gaseous IrI, name: iridium monoiodide by r2SCAN-D4//ωB97X-D3(BJ) (remark: not checked against measurements; a ground state's spin is unsure) => AEA 2.04 eV